Calculated properties

* AgInCr4Se8 (F-43m), neutral silver antisite on the selenium site (next to 3 Cr and 1 In), cell size N_atoms = 28: PBEsol DOS within ~0.4 eV of EF 0.186 states/eV per atom, electron spin polarization in an energy window around EF 43.19 %, total magnetization of the cell 24.02 μ_B, maximum spin magnetic moment on a single atom 2.789 μ_B
* 6H-ZnS (P63mc), (10-10) surface, 4.4 Å film: PET-OMat-S (machine-learned potential) surface formation energy 0.73 J/m2
* CoPdGe (P4/nmm), (100) surface, 7.1 Å film: r2SCAN DOS within ~0.2 eV of EF 0.549 states/eV per atom, electron spin polarization in an energy window around EF -19.34 %, maximum spin magnetic moment on a single atom 1.749 μ_B
* GaVC2 (R3m), (11-20) surface, 9.8 Å film: MACE-MPA-0 (machine-learned potential) surface formation energy 1.66 J/m2
* CoCu3 (Cmcm): MACE-MPA-0 (machine-learned potential) (remark: without LO-TO splitting) highest optical phonon frequency at Γ 240 cm-1
* alpha-arsenic triselenide: PBE0@PBE theoretical bandgap energy 2.68 eV; vs observed: band gap 2.1 eV (crystalline)
* β-Ge3N4 (P63/m), (0001) surface, 4.6 Å film: PET-OMat-S (machine-learned potential) surface formation energy 2.00 J/m2
* Sb2O5 (antimony pentoxide) (Cmcm), fluorine-for-oxygen substitution (site 3 of 3), 1 out of 30: PBE+D3(BJ) substitution energy -0.37 eV
* TiPdSi2 (Pmn21), (100) surface, 3.9 Å film: PBEsol surface formation energy 1.47 J/m2
* CoNi3B2 (Fmm2): PET-OMat-S (machine-learned potential) atomic volume 8.7 Å3/atom
* ordered W0.5Mo0.5Te2 (P-6m2), iron-for-tungsten substitution, 1 out of 4: rev-vdW-DF2 theoretical gap between the highest occupied and lowest unoccupied levels 0.000 eV
* CsKSe (F-43m): SevenNet-0 (machine-learned potential) compression modulus 14 GPa